When GaN(0001) with 0.75 ML F (relative to top-layer Ga) and 3.8 HF nm⁻² adsorbed (1.05 nm² supercell) is calculated with r2SCAN+rVV10 (remark: a rebuilt layer, which a real surface needn't reach; from a provisional projection; the polar slab has an unscreened field), the mean ICOHP per H-N bond, added H with 1 N neighbors is -8.88 eV and the average H–N ICOBI of added H atoms coordinated to 1 N is 0.82.